DFT results

wz-ZnS with a cation-site Mg concentration of 33.3%, fully relaxed, single Zn32Mg16S48 SQS | r²SCAN+rVV10 (remark: not checked against measurements) | longitudinal sound speed along c at open circuit: 6.17 km/s
wurtzite GaN with Be on 8.33% of the cation sites and Hf on 8.33% of the cation sites, stress-free, one quasi-random Ga40Be4Hf4N48 cell | HSE06 hybrid DFT (remark: not checked against measurements) | longitudinal sound speed along c at open circuit: 7.44 km/s
Zn and Ge co-doped wurtzite GaN (25% and 25% of cation sites, respectively), fully relaxed, single Ga24Zn12Ge12N48 SQS | r2SCAN meta-GGA (remark: not checked against measurements) | longitudinal sound speed along c at open circuit: 7.88 km/s
wurtzite ZnS with Mg on 50% of the cation sites, stress-free, one quasi-random Zn24Mg24S48 cell | DFT-LDA (remark: not checked against measurements) | longitudinal sound speed along c at open circuit: 6.16 km/s
wz-AlN with a cation-site Fe concentration of 8.33%, fully relaxed, single Al44Fe4N48 SQS | GGA-PBEsol (remark: the gap is narrow, which makes responses unsure) | longitudinal sound speed along c at open circuit: 10.34 km/s
ZnO (wurtzite), Al content 4.17% of cation sites, compensating cation vacancies 2.08% of cation sites, fully relaxed, single Zn45Al2O48 SQS | HSE06 hybrid DFT (remark: not checked against measurements) | longitudinal sound speed along c at open circuit: 6.40 km/s
wurtzite ZnO:Na (8.33% of cation sites) with compensating O vacancies (4.17% of O sites), fully relaxed, single Zn44Na4O46 SQS | GGA-PBEsol (remark: not checked against measurements; the gap is narrow, which makes responses unsure) | longitudinal sound speed along c at open circuit: 5.92 km/s